Computed values

Crystal, Space group, Case, Theory, Result
Sc-Zr-Zn-In compound Sc8Zr2ZnIn, I4/mmm, -, MACE-MPA-0 (machine-learned potential), modulus of rigidity (Hill average) 33.00 GPa; Hill-averaged Young's modulus 82.35 GPa; elastic modulus C11 79.15 GPa; elastic modulus C12 34.13 GPa; elastic modulus C13 46.47 GPa; elastic modulus C33 78.88 GPa
ScHBrI, P63mc, -, r2SCAN+D3(BJ), average volume per atom 21 A^3/atom
TaRuAl, I4mm, on the lattice of MoRuAl, DFT (r2SCAN), intrinsic resistivity at 300 K 54 μΩ cm
ordered Hf0.5Zr0.5S2, P-3m1, 2/2 SL, r2SCAN+D3(BJ), computed band-gap energy 1.2 eV